1. gaseous [(InBr3)2]⁺, doublet, rearranged, cation of: indium tribromide dimer: ωB97X-D3(BJ) least positive Hirshfeld charge on one In atom 0.48 e, most positive Hirshfeld charge on one In atom 0.54 e, least positive Hirshfeld charge on one Br atom -0.07 e, most positive Hirshfeld charge on one Br atom 0.05 e, lowest Hirshfeld spin population on one In atom 0.00, highest Hirshfeld spin population on one In atom 0.01